{"formula": "KNiTlF6 (potassium nickel thallium fluoride)", "sg": "Imma", "xc": "PBE+U", "a-axis lattice constant [angstrom]": 7.560, "lattice constant b [angstrom]": 8.019, "cell length c [angstrom]": 10.74}
{"formula": "BaSrPt2O6 (barium strontium platinum oxide)", "sg": "P-6m2", "case": "under an applied pressure of 7.5 GPa", "xc": "r2SCAN", "a-axis lattice constant [angstrom]": 5.418, "cell length c [angstrom]": 5.407, "theoretical density [g/cm3]": 8.591, "nearest-neighbor distance averaged over all atoms [angstrom]": 2.161, "shortest center-to-vertex distance in the Sr coordination polyhedron [angstrom]": 2.710, "distance from Sr to its farthest first-shell neighbor [angstrom]": 2.710}
{"formula": "AlGa2NAs2", "sg": "P3m1", "case": "ε_biax = -1.5% in the (0001) plane", "xc": "PBE", "a-axis lattice constant [angstrom]": 3.747, "cell length c [angstrom]": 9.371, "theoretical density [g/cm3]": 4.812, "nearest-neighbor distance averaged over all atoms [angstrom]": 2.194, "shortest center-to-vertex distance in the As coordination polyhedron [angstrom]": 2.384, "distance from As to its farthest first-shell neighbor [angstrom]": 2.480}
{"formula": "CdFeMn4O8 (cadmium iron manganese oxide)", "sg": "F-43m", "xc": "PBE+U", "a-axis lattice constant [angstrom]": 8.759}